Computed values

- PbBaCl4 (#123): optB88-vdW elastic tensor component C13 25.98 GPa, elastic tensor component C33 65.20 GPa, elastic tensor component C44 6.32 GPa, Poisson's ratio νH in the Hill approximation 0.373, polycrystalline P-wave velocity 3.502 km s⁻¹, polycrystalline shear wave velocity 1.573 km s⁻¹
- AgNO3 (P21212), (001) surface, 20.4 Å film: r²SCAN VBM depth below vacuum 6.66 eV